{"compound": "freestanding ZnO thin film with (0001) orientation and 10 cation layers derived from the wurtzite structure (P63mc)", "system": "2×2 slab, 1 × (O²⁻ adsorbed on the +P side, O²⁻ vacancy on the −P side) per 36 Å²", "method": "r2SCAN+rVV10", "remark": "not checked against measurements; the relaxation didn't fully converge", "mean cation Bader charge in cation layer 7 (counted from the polarization's positive face) [e]": 1.27, "mean cation Bader charge in cation layer 8 (counted from the polarization's positive face) [e]": 1.27, "mean cation Bader charge in cation layer 9 (counted from the polarization's positive face) [e]": 1.27, "mean cation Bader charge in cation layer 10 (counted from the polarization's positive face) [e]": 1.21}
{"compound": "a free-standing (110) film of 12 cation layers cut from anatase (I41/amd) TiO2", "system": "with 3 H2O taken up on each face per 25 Å² cell", "method": "r2SCAN+rVV10", "remark": "not checked against measurements; some molecules are loosely bound and turn easily; sensitive to the arrangement of H", "mean cation Bader charge in cation layer 7 (counted from the face with the higher vacuum level) [e]": 2.36, "mean cation Bader charge in cation layer 8 (counted from the face with the higher vacuum level) [e]": 2.36, "mean cation Bader charge in cation layer 9 (counted from the face with the higher vacuum level) [e]": 2.36, "mean cation Bader charge in cation layer 10 (counted from the face with the higher vacuum level) [e]": 2.36, "mean cation Bader charge in cation layer 11 (counted from the face with the higher vacuum level) [e]": 2.34, "mean cation Bader charge in cation layer 12 (counted from the face with the higher vacuum level) [e]": 2.35}
{"compound": "a free-standing (101) film of 8 cation layers cut from polar orthorhombic (Pca21) HfO2", "system": "polar axis c, with 1 × (O replaced by 2 Cl) on each face per 36 Å² cell", "method": "r2SCAN+rVV10", "remark": "not checked against measurements; it may have no barrier to the lower form; only metastable", "mean cation Bader charge in cation layer 7 (counted from the polarization's positive face) [e]": 2.66, "mean cation Bader charge in cation layer 8 (counted from the polarization's positive face) [e]": 2.60}